First-principles data

compound; space group; case; method; remark; result
Si4CSn3; Pm, #6; uniaxial [100] strain of +2.4%; DFT-r2SCAN; -; "unit-cell edge length a 5.784 angstrom; lattice parameter b 3.848 angstrom; c 7.973 angstrom; density ρ 4.496 g cm⁻³; average nearest-neighbor distance ⟨dNN⟩ 2.247 angstrom; distance from silicon to the closest atom in its first coordination shell 1.912 angstrom"
OsBC; P-6m2; on the lattice of CoBC; RPBE; -; "density of states within about 0.2 eV of the Fermi energy 0.734 states/eV per atom; ⟨vF⟩ 4.449 10⁵ m/s"
Zr3CN; R-3, #148; -; DFT-PBEsol; -; formation energy -1.15 eV per atom
Al4P2BiSb; Pmm2, #25; ε = +2.4% along [010], all other strain components zero; DFT-PBEsol; -; "average nearest-neighbor distance ⟨dNN⟩ 2.502 angstrom; distance from bismuth to the closest atom in its first coordination shell 2.681 angstrom; maximum first-shell Bi–neighbour separation r_max 2.700 angstrom"
Co2Pt2SiGe; P-6m2, #187; P = 4 GPa; DFT-r2SCAN; -; density of states within about 0.2 eV of the Fermi energy 0.573 states/eV per atom
Co4Hf4Ge7; I4/mmm, #139; -0.5% equibiaxial strain in (001); PET-OMat-S (machine-learned potential); -; volume per atom 15.0 Å³/atom
ZnReS4; P2/m, #10; P = 9 GPa; DFT-PBEsol; -; density of states within about 0.2 eV of the Fermi energy 0.439 states/eV per atom
Zn5S4Se; Cm; -; r2SCAN+D3(BJ); -; computed minimum direct band gap 2.501 eV
silver(I) nitrate (AgNO3); R-3c, #167; in the NaNO3 lattice; mBJ; -; computed energy band gap 2.12 eV
bismuth manganite (BiMnO3); R3c, #161; -; SevenNet-l3i5 (machine-learned potential); doubtful: it includes the strain energy of another functional's geometry; total-energy difference E − E_R3m -33.04 meV atom⁻¹
Cd2SSe; P-4m2, #115; -; DFT-PBE; -; lowest q = 0 optical phonon frequency ν_opt (minus sign if imaginary) 44.39 1/cm
half-Heusler VFeSb; -; in the NbFeSb lattice; WC; -; "Hill shear modulus 44.17 GPa; Hill Young's modulus EH 117.7 GPa; elastic stiffness constant C11 221.2 GPa; elastic stiffness constant C12 64.84 GPa; elastic stiffness constant C44 29.56 GPa"